- trigonal NiCo$_2$SiGe in P3m1, no. 156, +4.5% shear strain between [11-20] and [0001]: DFT (PBEsol) mean distance to the nearest neighbour 2.316 Å, shortest distance from Co to its first shell of neighbours 2.184 Å, longest distance from Co to its first shell of neighbours 2.559 Å
- MgGeO$_3$ ilmenite, +1.5% uniaxial strain along [11-20], other dimensions held: DFT-LDA mean distance to the nearest neighbour 1.894 Å, shortest distance from Ge to its first shell of neighbours 1.862 Å, longest distance from Ge to its first shell of neighbours 1.959 Å
- Cd3Zn3C2Se2 in Cmm2, on the lattice of Cd3Zn3C2Te2: DFT (PBE) mean distance to the nearest neighbour 2.318 Å, mean distance from the Se site to its 4 nearest neighbours 2.795 Å
- ScGe2SbTe5 in P3m1, -3% biaxial strain in the (0001) plane, other dimensions held: rev-vdW-DF2 mean distance to the nearest neighbour 2.887 Å, shortest distance from Te to its first shell of neighbours 2.853 Å, longest distance from Te to its first shell of neighbours 3.220 Å